Calculated properties

* Si4O5N2-on-silicon system with (001) substrate orientation, Si atom (bonded to 1 N at 1.87 Å and 3 Si at 2.42 to 2.45 Å; bonded to the added N; 1.8 Å into the Si from the interface) at a Si dangling bond (backed by three Si, a centre of the Pb family) with N in place of the Si (charge 0; 0.8 Å into the Si from the interface) in a stack: HSE06 (remark: one small model of the interface) intrinsic-atomic-orbital (IAO) charge of Si (ground state) 0.35 e
* SiO2 on the (001) surface of Si0.75Ge0.25 constrained in plane to the silicon lattice, Si atom (bonded to 3 Si at 2.35 to 2.41 Å and 1 Ge at 2.58 Å; 3.6 Å from the defect's centre; 7.7 Å into the Si0.75Ge0.25 from the interface) at a Ge vacancy (charge 0; 7.7 Å into the Si0.75Ge0.25 from the interface) in a stack: HSE06 (remark: one small model of the interface; the alloy is an ordered stand-in) intrinsic-atomic-orbital (IAO) charge of Si (ground state) 0.02 e
* SiO2 film on (1-100)-oriented 4H-SiC, Si atom (bonded to 4 O at 1.58 to 1.81 Å; 3.9 Å from the defect's centre; 3.0 Å into the amorphous SiO2 from the interface) at an O vacancy (charge +1; spin moment 1 μB; 4.6 Å into the amorphous SiO2 from the interface) in a stack: HSE06 (remark: one small model of the interface; atoms move off their sites) intrinsic-atomic-orbital (IAO) charge of Si (ground state) 1.83 e
* SiO2 on the Si3N4 substrate, Si atom (bonded to 2 O at 1.65 to 1.66 Å and 2 N at 1.70 to 1.71 Å; 1.6 Å from the defect's centre; 1.3 Å into the amorphous Si3N4 from the interface) at an O vacancy (charge +2; 0.2 Å into the amorphous SiO2 from the interface) in a stack: HSE06 (remark: one small model of the interface; the defect has rebonded away from its first site) intrinsic-atomic-orbital (IAO) charge of Si (ground state) 1.66 e
* HfO2/SiO2 on Si(001), Si atom (bonded to 1 O at 1.68 Å and 3 Si at 2.39 to 2.49 Å; 1.3 Å from the defect's centre; 0.3 Å into the Si from the Si/SiO2 interface at the channel's upper face) at an O vacancy (charge 0; 0.1 Å into the amorphous SiO2 from the Si/SiO2 interface at the channel's upper face) in a stack: HSE06 (remark: one small model of the interface) intrinsic-atomic-orbital (IAO) charge of Si (ground state) 0.56 e
* Al2O3 on Si(001), Si atom (bonded to 4 Si at 2.35 to 2.37 Å; 4.1 Å from the defect's centre; 8.6 Å into the Si from the interface) at interstitial H (charge +1; 7.8 Å into the Si from the interface) in a stack: HSE06 (remark: one small model of the interface) intrinsic-atomic-orbital (IAO) charge of Si (ground state) 0.01 e
* (001)Si/SiO2 structure (model no. 3), Si atom (bonded to 3 Si at 2.30 to 2.42 Å; 2.5 Å from the defect's centre; 2.3 Å into the Si from the interface) at a Si vacancy with added 2 H (charge -1; spin moment 1 μB; 3.4 Å into the Si from the interface) in a stack: HSE06 (remark: one small model of the interface) intrinsic-atomic-orbital (IAO) charge of Si (ground state) -0.23 e
* SiO2 on polar-face GaN, Si atom (bonded to 2 O at 1.59 Å, 1 N at 1.82 Å and 1 Si at 2.37 Å; 1.3 Å from the defect's centre; 1.1 Å into the amorphous SiO2 from the interface at the N face (000-1) of GaN) at an O vacancy (charge 0; 1.3 Å into the amorphous SiO2 from the interface at the N face (000-1) of GaN) in a stack: HSE06 (remark: one small model of the interface) intrinsic-atomic-orbital (IAO) charge of Si (ground state) 1.32 e
* Si3N4 on the polar faces of GaN, Si atom (bonded to 4 N at 1.77 to 1.91 Å; 3.5 Å from the defect's centre; 1.4 Å into the amorphous Si3N4 from the interface at the N face (000-1) of GaN) at interstitial H (charge +1; 0.2 Å into the amorphous Si3N4 from the interface at the N face (000-1) of GaN) in a stack: HSE06 (remark: one small model of the interface) intrinsic-atomic-orbital (IAO) charge of Si (ground state) 1.44 e